[PBEsol + transition-state theory with r²SCAN vibrations] Al3Li (space group Pm-3m), Li-rich by 0.2 at.% (remark: the same calculation in r2SCAN missed its lab check on diffusion in compounds; a lower path may exist): diffusion activation energy Q of Li for net transport, not tracer diffusion, at 300 °C = 1.87 eV, log₁₀(D / cm² s⁻¹) for net Li transport at 100 °C (non-tracer) = -24.3, log₁₀(D / cm² s⁻¹) for net Li transport at 300 °C (non-tracer) = -16.2, log₁₀(D / cm² s⁻¹) for net Li transport at 400 °C (non-tracer) = -13.8